Computed values

We ran GGA-PBE on NaCuMn2S3 [Fmmm] and found that its volume is 20.2 Å³ per atom.